Simulation summary

| compound | symmetry | functional | lowest zone-center optical phonon frequency (negative if imaginary) [cm-1] |
|---|---|---|---|
| tetragonal Ga₃PAs₂ | #119 | GFN1-xTB (tight binding) | 61.85 |